LAK on r²SCAN geometries predicts that a Ga atom (bonded to 4 O at 1.81 to 1.87 Å) in low-density a-InGaZnO₄ (ρ = 4.75 g/cm³) (defect-free quenched configuration #4) (remark: such values missed their lab check; a learned potential made the glass) has a nuclear quadrupole coupling constant C_Q of ⁷¹Ga of -18.5 MHz. r²SCAN predicts that a Ga atom (bonded to 4 O; 3.93 Å from the defect) at interstitial H (charge -1; as H on metal; nearest metals Zn at 1.7 Å, In at 2.0 Å, In at 2.6 Å, Zn at 3.0 Å and Ga at 3.1 Å) in amorphous In-Ga-Zn oxide (In:Ga:Zn = 1:2:1) (remark: such values missed their lab check; a learned potential made the glass; usually not the lowest form at this charge) has a nuclear quadrupole coupling constant C_Q of ⁷¹Ga of 20.5 MHz and a quadrupolar asymmetry parameter η_Q of 0.35. r²SCAN predicts that a Ga atom (bonded to 4 O; 2.98 Å from the defect) at interstitial H (charge -1; as a hydroxyl; nearest metals Ga at 2.6 Å, Ga at 2.6 Å, Ga at 2.8 Å, Ga at 2.8 Å and Ga at 2.9 Å) in amorphous form of Ga₂O₃ (remark: such values missed their lab check; a learned potential made the glass; metals trap two of the electrons, and in HSE06 such forms are almost never as stable as charge +1) has a nuclear quadrupole coupling constant C_Q of ⁷¹Ga of -10.9 MHz and a quadrupolar asymmetry parameter η_Q of 0.43.